amorphous WN with one added Au atom, initially placed in the largest voids and relaxed, averaged over sites | PBEsol on r2SCAN geometries (remark: not checked against measurements; a learned potential made the glass; an estimate, as the glass settled further at some sites) | solution energy (against bulk Au): 0.97 eV
carbon-depositing step CH2C* → CH2* + C* on mixed cobalt/silicon-terminated CoSi2(110) | harmonic transition-state theory on rev-vdW-DF2 (remark: this method missed its lab check on barriers) | log10 of the forward rate constant in s⁻¹ (200 °C): -2.7 | log10 of the forward rate constant in s⁻¹ (300 °C): 0.1 | log10 of the forward rate constant in s⁻¹ (400 °C): 2.0 | log10 of the backward rate constant in s⁻¹ (300 °C, per site at unit coverages): 1.1